Compound & Symmetry & System & Functional & Result \\
\hline
trigonal CaMg2P2O8 & P-3 & - & r²SCAN+D4 & static dielectric constant 6.9 \\
monoclinic In2AlGaP2Sb2 & Cm & -0.8% (010) biaxial strain & PBEsol & lowest optical phonon at the zone centre (negative if imaginary) 37.43 cm⁻¹ \\